Calculated properties

r2SCAN with semicore states run on amorphous In-Ga-Zn oxide (In:Ga:Zn = 5:1:6), In atom (bonded to 5 O at 2.03 to 2.50 Å), defect-free, quenched sample 6 (remark: such values missed their lab check, which had only other elements; a learned potential made the glass) finished: quadrupole coupling C_Q of ¹¹⁵In = 287 MHz
r2SCAN molecular dynamics run on rearranged configuration of F- and NH-bearing amorphous Si₃N₄, one impact of a neutral 15 eV Ar atom, θ = 0°, impact point 0.1 Å from the uppermost Si atom, impact parameter 0.69 Å to an F at +0.6 Å and 0.10 Å to an Si at −0.8 Å relative to the top, T_s = 0 K, depth positive below the highest host atom, negative above (remark: one trajectory, not a mean; a learned potential made the glass) finished: kinetic energy of the slab (at 235.3 fs) = 4.98 eV, kinetic energy of the slab (at 316.3 fs) = 4.32 eV
ωB97M-V/SMD//B3LYP-D4 run on aqueous Ge–H oxidation of germanium, modeled as a GeH₂(GeH₃)-H cluster, with H₂SO₅ as the oxidant, 3 additional explicit water molecules, 1 M preassociated etchant, single-step oxidation (remark: this method missed its lab check; probably too high, as this functional overestimates saddles with a long O-O bond) finished: Gibbs energy of the transition state relative to the separated reactants (Ge-O forms, H-O forms, Ge-H breaks, O-O breaks and H transfer, 25 °C) = 125.2 kJ/mol
BEEF-vdW + harmonic transition-state theory on rescaled rev-vdW-DF2 geometries and vibrations run on inward diffusion of O at the Si-terminated C49-TiSi2(021) surface, axes a < c < b, the most weakly bound atom of an adsorbed layer of 4.9 O atoms/nm² (4 per cell), with the others left on the surface, from its most stable site on the surface to that up to 2.37 Å deep (remark: not checked against measurements; the real surface would probably be partly covered by its own adatoms) finished: log10 of the rate constant in s⁻¹ (200 °C) = -10.4, log10 of the rate constant in s⁻¹ (300 °C) = -6.3, log10 of the rate constant in s⁻¹ (400 °C) = -3.5
r²SCAN run on strontium fluoride (SrF₂) (Fm-3m), (111) surface, fluorite structure, 16.7 Å thick slab, relaxed (1×1) surface cell, cleaved between atomic planes 1.67 Å apart, F-terminated on both sides (remark: may be a surface state) finished: depth of the highest filled level below the vacuum level = 8.10 eV
r2SCAN (VASP) run on Ag (Fm-3m), Mg_Ag at the (111) CTB, ΔE = E(site) − E(bulk site) (remark: not checked against measurements) finished: site energy (0.0 Å from the fault's middle, in hexagonal stacking) = -0.012 eV, site energy (2.4 Å from the fault's middle, in cubic stacking) = -0.002 eV, site energy (4.8 Å from the fault's middle, in cubic stacking) = -0.001 eV
r²SCAN run on Cl-terminated Si(100)-(2×1) (one Cl per dimer atom), one impact of a neutral 25 eV Xe atom, perpendicular incidence, path 1.91 Å from one Si lying 1.2 Å below the top and 0.14 Å from a second Si lying 2.5 Å below the top, slab temperature 0 K, at the time of largest force on the projectile (remark: not checked against measurements; one trajectory, not a mean) finished: potential energy (relative to the slab at rest and the projectile far away) = 9.38 eV
PBEsol ΔSCF on HSE06 geometries run on amorphous In₂O₃ capped with amorphous HfO₂, O atom (bonded to 2 In at 2.06 to 2.32 Å and 1 Hf at 2.21 Å; 2.3 Å from the defect's centre; 1.2 Å into the amorphous In2O3 from the interface) at an O vacancy with 2 N in place of 2 O beside it (charge +2; 0.6 Å into the amorphous In2O3 from the interface) in a stack (remark: atoms' shifts narrowly missed their lab check; one small model of the interface; includes a wider rearrangement of the stack) finished: core-level O 1s binding-energy shift (relative to the same atom without the defect) = -0.08 eV, initial-state part of the O 1s shift (relative to the same atom without the defect) = -0.03 eV, final-state (screening) part of the O 1s shift (relative to the same atom without the defect) = -0.05 eV
PBEsol on HSE06 geometries run on wurtzite GaN (P63mc), As on N's site next to P on N's site, charge +1, spin 1/2, about C1 symmetry, nucleus: As with 4 Ga at 2.29 to 2.35 Å, part of the defect and with the most spin finished: quadrupole coupling eQVzz/h of ⁷⁵As = 140 MHz, net spin on the atom (in its Voronoi cell) = 0.258 electrons
r2SCAN+rVV10 run on hydrogenated amorphous silicon carbide (SiC:H) with 42% H (modelled as Si40C44H60), reaction Si-C + CH3OH → Si-OCH3 + H-C of one molecule with one Si-C bond, at one 1.88 Å bond picked as typical, with the attacked Si bonded to 3 C and 1 Si, and the leaving C to 2 H and 2 Si at angles of 101°, 113° and 116° to the bond, at the transition state (remark: the glass is a bond-switching model) finished: Bader charge of the attacked Si = 2.06 e, Bader charge of the leaving C = -1.24 e, Bader charge of the molecule's O = -1.32 e, Bader charge of the transferred H = 0.52 e
PW6B95-D3(BJ)//ωB97X-D3(BJ) run on reaction of Sn(CH₃)F₃ with HF to form SnF₄ and CH₄ in the gas phase finished: reaction enthalpy at 298 K = -17.8 kJ/mol
r2SCAN with semicore states run on a-Ga-Zn-O (cation ratio Ga:Zn = 2:1), Ga atom (bonded to 4 O at 1.80 to 1.85 Å), undefected host, quenched structure no. 3 (remark: such values missed their lab check; a learned potential made the glass) finished: quadrupole coupling C_Q of ⁷¹Ga = 11.5 MHz
r²SCAN run on indium phosphide (InP) (F-43m), In-site Mg in the core of the 90° In-core Shockley partial, Burgers vector 1/6⟨112⟩, line along ⟨110⟩, glide plane (111), core structure: glide set, with the double-period reconstruction, one defect per 16.7 Å of line finished: distance from Mg to its nearest atom (at the core, charge +1) = 2.45 Å, Löwdin charge of Mg (at the core, charge +1) = 1.42 e, distance of its best site from the core's centre (charge +1) = 3.9 Å, excess Voronoi volume of its best site in the clean core (charge +1) = 7.6 %
r²SCAN run on amorphous Ga2O3, Ga atom (bonded to 5 O; 3.77 Å from the defect) at an O vacancy (charge 0; the missing O was bonded to 3 Ga; nearest metals Ga at 1.6 Å, Ga at 1.6 Å, Ga at 2.7 Å, Ga at 3.1 Å and Ga at 3.6 Å) (remark: not checked against measurements; a learned potential made the glass; with the core hole its sign may differ) finished: initial-state Ga 1s binding-energy shift (relative to its element's mean in the defect-free film) = -0.14 eV, initial-state Ga 1s binding-energy shift (relative to the same atom without the defect) = 0.05 eV
r2SCAN-D4/SMD//B3LYP-D4 run on aqueous oxidation of the Si-H bond of SiH(NH2)2-H (a cluster model of hydrogen-rich nitride or polysilazane) by peracetic acid, stepwise oxidative pathway, 1 M etchant, 3 added explicit waters (remark: this method missed its lab check; probably overstates the barrier, as another protonated group would leave first) finished: Gibbs energy barrier at 25 °C (largest rise from the reactants or any minimum reached first) = 20.0 kJ/mol, log10 of the Eyring rate per bond in s⁻¹ (25 °C, 1 mol/L of etchant) = 9.3
DD-PBE0 on HSE06 geometries run on diamond (C), O–vacancy pair, charge +1, spin 1/2, about Cs symmetry, nucleus: O with 3 C at 1.54 Å, part of the defect, 2.75 Å from the atom with the most spin (remark: may be spin-contaminated) finished: isotropic ¹⁷O hyperfine coupling a = -0.18 MHz, axial ¹⁷O hyperfine coupling b (A∥ = a + 2b) = -1.43 MHz, quadrupole coupling eQVzz/h of ¹⁷O = 12.6 MHz, net spin on the atom (in its Voronoi cell) = 0.009 electrons
PBE0-D3(BJ)/SMD//B3LYP-D4 with no outer waters run on aqueous conversion of [NbO(C2H3O2)(OH)2(H2O)2] (distorted octahedral, singlet, ligand bound by 1 carboxyl O) to [NbO(C2H3O2)(OH)2] (square pyramidal, singlet, ligand bound by 2 carboxyl O), balanced by liquid water; ligand, in any protonation state: acetate (remark: not checked against measurements) finished: standard Gibbs energy change at 25 °C = 1.9 kJ/mol
r2SCAN+rVV10 run on free-standing monolayer 1H-MoS₂ with a 21.8°, Mo-Mo-bonded 5-7 tilt boundary and one adsorbed Pb atom (remark: not checked against measurements) finished: barrier to pass through the sheet from where it lands = 4.51 eV
r²SCAN run on SiO2 (P41212), α-cristobalite structure, in tension along [110], other stresses relaxed finished: Young's modulus (at small strain) = 60 GPa
binary-encounter-Bethe (BEB) theory on G0W0 levels//ωB97X-D3(BJ) run on gaseous SO2F2, name: sulfuryl fluoride (remark: this method missed its lab check) finished: peak total electron-impact ionization cross section = 7.22 Å²
r²SCAN run on a-In-Zn-O (cation ratio In:Zn = 1:1), O atom (of a hydroxyl; neighbours Zn at 1.99 Å (which has 4 O), Zn at 2.02 Å (5 O), Zn at 2.08 Å (4 O); H at 0.985 Å; 0.99 Å from the defect) at interstitial H (charge -1; as a hydroxyl; nearest metals In at 2.2 Å, Zn at 2.3 Å, Zn at 2.3 Å, Zn at 2.5 Å and Zn at 2.8 Å) (remark: not checked against measurements; a learned potential made the glass; it may ionize in a larger cell; metals trap two of the electrons, and in HSE06 such forms are almost never as stable as charge +1; without the cell's charged background, about 0.2 eV higher per unit of positive charge; with the core hole its sign may differ) finished: initial-state O 1s binding-energy shift (relative to its element's mean in the defect-free film) = 1.22 eV, initial-state O 1s binding-energy shift (relative to the same atom without the defect) = 0.94 eV
HSE06-D3(BJ) on r2SCAN+rVV10 geometries run on MoS₂ multilayer (6 layers, AbA/BcB/AbA/BcB/CaC/AbA stacking, bottom to top), anion positions in capital letters, lowest atomic plane first (remark: not checked against measurements) finished: electrostatic potential step (vacuum above minus below) = -153.0 mV, out-of-plane 2D polarization (positive upward) = -1.355 pC/m
GGA-PBEsol run on bare p(2x2) Ge(100) slab with buckled Ge–Ge dimers, band of the C-H stretch of CH3 bonded to C (one mode per cell) at the reacting site after the step Hf(NEtMe)4 → Hf(NEtMe)3* + NEtMe*, 1.3 nm² surface cell (remark: not checked against measurements; another conformer than in r2SCAN+rVV10; the product may have lower forms) finished: infrared intensity (per cell, field normal to the surface) = 7.1 km/mol
DD-PBE0 on HSE06 geometries run on 4H-SiC, B substitutional on C complexed with a S substitutional on C, 4H polytype, charge 0, spin 1/2, on the hexagonal site of C and the quasi-cubic site of C, about C1 symmetry, nucleus: C with 4 Si at 1.84 to 1.89 Å, 1.84 Å from the atom with the most spin (remark: probably depends on the cell's size) finished: isotropic ¹³C hyperfine coupling a = 37.1 MHz, axial ¹³C hyperfine coupling b (A∥ = a + 2b) = 0.64 MHz, net spin on the atom (in its Voronoi cell) = 0.026 electrons